formula  space group  case  method  remark  result  measured
Ni2In3  P-3m1  +2% biaxial strain in the (0001) plane  DFT-PBE  without LO-TO splitting  ω_max(Γ) 207 cm-1  -
rhombohedral scandium orthoaluminate  R3, no. 146  R3 ordering, 71% unlike pairs  DFT-PBEsol  -  D_calc 3.995 g/cm^3; mean NN distance 1.929 Å; length of lattice vector a 5.062 Å; lattice constant c 26.95 Å  ScAlO3 (perovskite, Pnma): density 4.28 g/cm³